Calculated properties

[harmonic transition-state theory on rev-vdW-DF2] reaction Ru(cod)(CO)2* → Ru(CO)2* + cod* on Ru(0001), cod: 1,5-cyclooctadiene (remark: this method missed its lab check on barriers; a ligand is bound by another atom than usual; a much lower path may exist; DFT didn't follow the whole path; the saddle is mainly another motion than the bond's breaking): log10 of the reverse rate coefficient in s⁻¹ per surface site at 300 °C, for unit coverages of the reacting species = -2.9
[harmonic transition-state theory on rev-vdW-DF2] reaction Rh(hfac)(CO)* → Rh(hfac)* + CO* on Rh(100), hfac: hexafluoroacetylacetonate (remark: this method missed its lab check on barriers; a bond is so stretched that an adsorbate may be little more than its pieces): log10 of the reverse rate coefficient in s⁻¹ per surface site at 300 °C, for unit coverages of the reacting species = 10.9
[harmonic transition-state theory on optB88-vdW//rev-vdW-DF2] CHC(O)CC(O)O + O → CC(O)CC(O)O + OH reaction with all species adsorbed on Ir(100) (remark: the same calculation in rev-vdW-DF2 missed its lab check on barriers): log10 of the reverse rate coefficient in s⁻¹ per surface site at 300 °C, for unit coverages of the reacting species = 9.4
[harmonic transition-state theory on r2SCAN+rVV10//rev-vdW-DF2] reaction Cu(dmap)* → Cu(CH3N(CH2)CH2CH(CH3)O)* + H* on Al/Cu-terminated θ-CuAl2(101), dmap: 1-dimethylamino-2-propoxide (remark: the same calculation in rev-vdW-DF2 missed its lab check on barriers; the surface itself rearranges): log10 of the reverse rate coefficient in s⁻¹ per surface site at 300 °C, for unit coverages of the reacting species = -0.3
[harmonic transition-state theory on rev-vdW-DF2] the reaction Al(CH3)3* → Al(CH3)2* + CH3* on Al/Ni-terminated NiAl(110) precovered with 2.4 acac per nm², 1.64 nm² cell, acac: acetylacetonate (remark: this method missed its lab check on clean surfaces' barriers): log10 of the reverse rate coefficient in s⁻¹ per surface site at 300 °C, for unit coverages of the reacting species = 4.7
[harmonic transition-state theory on optB88-vdW//rev-vdW-DF2] SiF2I2(ads) → SiF2I(ads) + I(ads) on C54-TiSi2(131) (Si/Ti termination, a < b < c) (remark: the same calculation in rev-vdW-DF2 missed its lab check on barriers; it probably has a faster way to split; no saddle, as the path falls straight to the products; a reactant or product has no intact minimum): log10 of the reverse rate coefficient in s⁻¹ per surface site at 300 °C, for unit coverages of the reacting species = 1.7
[harmonic transition-state theory on optB88-vdW//rev-vdW-DF2] decomposition of surface-bound SiH3CH3 to surface-bound SiH2CH3 and H on Si-terminated PtSi(011) (b < a < c) bearing an F precoverage of 7.6 per nm², surface cell area 1.58 nm² (remark: the same calculation in rev-vdW-DF2 missed its lab check on clean surfaces' barriers; the surface itself rearranges; the layer rearranges into a lower form than its reference; an adsorbed state may be short-lived; the layer has a lower arrangement that the search missed; the saddle has no imaginary mode on a rigid slab; counts from the reactant's rearranged layer; the top may be too high, as its layer is in a higher form than the reactant's; may include a further rebuilding of the surface): log10 of the reverse rate coefficient in s⁻¹ per surface site at 300 °C, for unit coverages of the reacting species = 6.5
[harmonic transition-state theory on RPBE//rev-vdW-DF2] reaction Si3H8* → SiH3SiHSiH3* + H* on Si-terminated CoSi2(111) precovered with 2.7 Me-amd per nm², 1.49 nm² cell, Me-amd: N,N'-dimethylacetamidinate (remark: the layer rearranges into a lower form than its reference; the layer has a lower arrangement that the search missed; the surface itself rearranges; the layer rearranges into a higher form than its reference, and a lower one may exist): log10 of the reverse rate coefficient in s⁻¹ per surface site at 300 °C, for unit coverages of the reacting species = 13.1